Compound	Symmetry	System	Method	Remark	Result
amorphous InGaZnO4	-	In atom (neighbours O at 2.11, 2.12, 2.17, 2.18, 2.24 and 2.51 Å; nearest metal Ga at 3.08 Å; 5.15 Å from the defect) at an O vacancy holding one H (charge 0; as H on metal; the missing O was bonded to 2 Ga and 1 Zn; nearest metals Zn at 1.8 Å, Ga at 1.9 Å, Ga at 1.9 Å, Zn at 3.2 Å and In at 3.3 Å)	r²SCAN	a learned potential made the glass; it may ionize in a larger cell; this form is never the stable one in HSE06	integrated s spin density within the atom's PAW sphere 0.008 electrons; atomic p spin population (PAW sphere) 0.004 electrons; d contribution to the atomic spin moment inside the PAW sphere 0.000 electrons
antipolar Pbca phase of Hf0.5Zr0.5O2 with 6.25% Ce substitution on the cation sublattice	-	coherent with the (111) plane of the polar phase at 0% biaxial strain, in its own most stable orientation, one SQS supercell (Hf15Zr15Ce2O64)	HSE06 on r2SCAN+rVV10 geometries	not checked against measurements	calculated bandgap energy (counting any defect levels) 4.12 eV
H interstitial in amorphous In-Ga-Zn-O (In:Ga:Zn = 4:2:3)	-	Fermi energy at E_C, chemical potential set by ½H2	HSE	a learned potential made the glass; not checked against measurements	site-to-site standard deviation of the formation energy in charge state +1 0.17 eV; standard deviation of the formation energy over sites in charge state -1 (only hydride configurations counted for charge -1) 0.44 eV
addition RuO4(g) + H2(g) → RuH(O)3(OH)(g)	-	-	ωB97M-V//ωB97X-D3(BJ)	not checked against measurements; a species has a lower, rearranged form	heat of reaction ΔH at 298 K 36.6 kJ mol⁻¹; Gibbs free energy change for the reaction at 100 °C and 1 bar 73.3 kJ mol⁻¹; Gibbs free energy change for the reaction at 200 °C and 1 bar 83.5 kJ mol⁻¹; Gibbs free energy change for the reaction at 300 °C and 1 bar 93.9 kJ mol⁻¹; Gibbs free energy change for the reaction at 400 °C and 1 bar 104.3 kJ mol⁻¹
chlorine-passivated Si0.5Ge0.5(100)-(2×1) surface with a single Cl on every dimer atom	-	PCl3 adsorbed, supercell area 1.22 nm², p_gas = 10 Pa	transition-state theory on HSE06-D3(BJ)//r2SCAN+rVV10	not checked against measurements; one random arrangement of the alloy	log10 θ_mol,eq (fractional, non-reactive) at 250 °C -9.0
an isolated pair of neutral Y and Sn atoms	-	lowest electronic state found, positive if the Sn end is positive	scalar-relativistic r2SCAN	-	electric dipole moment at an internuclear distance of 0.7 Å -4.44 D; electric dipole moment at an internuclear distance of 0.8 Å -5.36 D; electric dipole moment at an internuclear distance of 0.9 Å -5.89 D; electric dipole moment at an internuclear distance of 1 Å -6.46 D; electric dipole moment at an internuclear distance of 1.1 Å -6.82 D; electric dipole moment at an internuclear distance of 1.2 Å -6.86 D
Pt3Lu5	P6_3/mcm	r2SCAN-optimized geometry	r²SCAN	-	ρ₀λ product along a (constant mean free path approximation) 24.3 ×10⁻¹⁶ Ω m²; ρ₀λ product along c (constant mean free path approximation) 12.5 ×10⁻¹⁶ Ω m²; ρλ product (constant mean free path, from the direction-averaged conductivity) 18.5 ×10⁻¹⁶ Ω m²
PbGa5Ba5	P-6m2	r2SCAN-optimized geometry	LAK + Boltzmann transport with a constant mean free path	the same calculation in r2SCAN missed its lab check; may not be converged	initial slope dρ_H/dB of the ordinary Hall resistivity for B ∥ a at 295 K (negative if electron-like) 13.9 ×10⁻¹⁰ m³/C; ordinary Hall coefficient R_0 in the low-field limit (T = 295 K, H ∥ c, negative for electrons) -1.95 ×10⁻¹⁰ m³/C; ordinary ⟨R_H⟩ (295 K, B → 0, orientation average) 8.64 ×10⁻¹⁰ m³/C
aqueous oxidation of the Si-H bond of Si(OSiH3)3-H (a cluster model of silicon's native oxide) by H2O2 with H3O⁺	-	microsolvated by 3 additional waters, 1 M etchant with its components preassociated, oxidation via a stepwise route	r2SCAN-D4/SMD//B3LYP-D4	this method missed its lab check	maximum Gibbs energy rise from the reactants or any minimum to a later transition state at 25 °C 79.7 kJ mol⁻¹; log10 of the pseudo-first-order Eyring rate constant per bond in s⁻¹ at 25 °C and 1 mol/L preassociated etchant -1.2
LiZrSe2	P-3m1	r2SCAN structure	LAK	the lattice has imaginary phonons at 295 K in one or more functionals	specific Sharvin conductance, (0001) plane 0.179 ×10¹⁵ S/m²; specific Sharvin conductance, (10-10) plane 0.521 ×10¹⁵ S/m²; specific Sharvin conductance, (11-20) plane 0.520 ×10¹⁵ S/m²; specific Sharvin conductance, (10-11) plane 0.468 ×10¹⁵ S/m²
the reaction CC(O)CC(C)O* → CC(O)CCO* + C* on Mo(321)	-	-	rev-vdW-DF2	this method missed its lab check	forward activation barrier from the adsorbed reactant 1.14 eV
oxidative attack of aqueous HO2⁻ on the Ge–Si bond of the GeF3–SiH3 cluster model of SiGe	-	stepwise oxidation mechanism, 3 additional explicit waters, etchant concentration 1 mol/L	ωB97M-V/SMD//B3LYP-D4	this method missed its lab check; ωB97M-V's barriers for Ge and SiGe are far above those from measured etch rates	ΔE‡_elec(gas) contribution to ΔG‡ (25 °C) 124.2 kJ mol⁻¹; continuum solvation correction ΔΔG_solv to the free-energy barrier at 25 °C -40.7 kJ mol⁻¹; zero-point vibrational energy (ZPVE) contribution to the Gibbs energy of activation at 25 °C -7.8 kJ mol⁻¹; thermal correction to ΔH‡ at 25 °C (ZPE not included) 0.2 kJ mol⁻¹; entropic contribution (−TΔS‡) to the Gibbs free energy of activation at 25 °C 2.2 kJ mol⁻¹
the reaction C2H2* → CHC* + H* on Al/Ni-terminated NiAl(110) precovered with 3.2 I per nm²	-	0.94 nm² cell	optB88-vdW//rev-vdW-DF2	not checked against measurements	surface reaction energy ΔE, each adsorbate in its own cell 0.59 eV
Zn in place of one Ir atom 2.2 Å below the stepped Ir(211) surface	-	-	r2SCAN+rVV10 on rescaled rev-vdW-DF2 geometries	the same calculation in rev-vdW-DF2 missed its lab check on pure metals	ΔE_sub (Zn from Zn(s), Ir to Ir(s)) -0.60 eV; energy of segregation from the corresponding site 4.6 Å deep to this site (negative if favorable) -0.56 eV
WSi2 (tungsten disilicide)	I4/mmm	Na hopping between interstitial positions	PBEsol on r2SCAN geometries	not checked against measurements	activation energy for migration within the (001) plane 2.27 eV; upper bound on the 3D migration barrier 3.43 eV
amorphous TiO2 with 4.1 OH per nm²	-	reaction Hf(NMe2)4 → Hf(NMe2)3* + NMe2* (Hf(NMe2)4 = tetrakis(dimethylamido)hafnium), 1.46 nm² cell	r2SCAN+rVV10	not checked against measurements; one patch of a glass that a learned potential made	reaction energy to the adsorbed products, relative to the separated reactants -1.56 eV
the intermediate in the aqueous cleavage of the Si-O bond of Si(CH3)2F-OSiH3 (a cluster model of a low-k organosilicate) by F⁻	-	3 further explicit waters, etchant at 1 mol/L, associative path; at this point: adduct	ωB97M-V/SMD//B3LYP-D4	-	Wiberg bond order (WBO) of the silicon–oxygen bond to the leaving group 0.69; intrinsic atomic orbital partial charge on the central silicon atom 1.74 e; net atomic charge of the leaving O from IAO population analysis -1.01 e
substitutional Cl at a site 5.2 Å below the Rh(110) surface	-	-	rev-vdW-DF2	-	vertical position of Cl above the clean surface's outermost atoms -4.76 Å; Cl offset from the lattice site 0.47 Å; shortest Cl–Rh distance 2.31 Å; Bader effective charge of Cl -0.33 e; maximum host-atom displacement 0.14 Å
Si(100)-(2×1):H with H–Si–Si–H dimers	-	S atom (in COS; bonded to C, and to Si of the surface) of reacted COS (inserted into a surface Si-Si bond), θ = 0.85 nm⁻²	HSE06 ΔSCF on r2SCAN+rVV10 geometries	not checked against measurements; other products may be lower	S 2p3/2 core-electron binding energy shift (ΔCEBE) relative to S bound to C in an isolated COS molecule -3.89 eV
the gas-phase reaction GaCl2(NMe2) → GaHCl2 + MeN=CH2	-	-	ωB97M(2)//PBE0-D3(BJ)	not checked against measurements	heat of reaction at 298 K (ΔH, negative if exothermic) 134.4 kJ mol⁻¹
wurtzite-structure Al0.75Sc0.25N with 8.33% of its cation sites occupied by Y	-	fully relaxed, single Al32Sc12Y4N48 SQS	r2SCAN+rVV10	-	average Bader charge per Al atom 2.49 e; average Bader charge per Y atom 1.96 e; average Bader charge per Sc atom 1.88 e; average Bader charge per N atom -2.29 e
formation of [WO2(C2H4O2)(OH)2(H2O)] and H2O from [WO2(OH)2(H2O)2] and C2H4O2 in aqueous solution	-	ligand, in any protonation state: acetate	ωB97M-V/C-PCM//B3LYP-D4 with no outer waters	not checked against measurements, and ωB97M-V/SMD's mean absolute error on binding constants is 8.1 log units	logarithm of the equilibrium constant (log_10 K) at 25 °C 1.2
As substituting for Si at the coincidence interface of C54 TiSi2(001) with two sheets of graphene	-	one solute atom per 0.59 nm², matched at 1:4 surface cells, rotated by 0.1°, graphene strained by -2.8% and -3.4%, with a the shortest axis and c the longest	rev-vdW-DF2	the same calculation in r2SCAN missed its lab check; an idealized interface, with no sites tried inside the graphene	Rice-Wang change in cleavage work per impurity atom (negative when embrittling), impurity left on the TiSi2 side of the cleaved interface 0.07 eV
Si40O40N18C10H14 model of amorphous SiOCN with 11 at.% hydrogen	-	reaction Si-O + H2O → Si-OH + H-O of one molecule with one Si-O bond, in the TS for cleavage of one 1.65 Å bond selected for a low saddle-point energy, between the attacked Si (bonded to 2 O, 2 N) and the leaving O (bonded to 2 Si, bond angle 134°)	r2SCAN+rVV10	the glass is a bond-switching model	imaginary wavenumber ν̃‡ with the spectator glass atoms fixed 713 1/cm; Si–O distance (attacked atom to leaving atom) 1.98 Å; d(Si–O) between the attacked atom and the O from the molecule 1.83 Å; r(O_mol···H_transferred) 1.17 Å; separation between the departing oxygen and the hydrogen being transferred 1.26 Å